Zr4IrRhCo2 [Amm2] / DFT (r2SCAN) / mean Rh–neighbor distance (11 nearest neighbors): 2.897 angstrom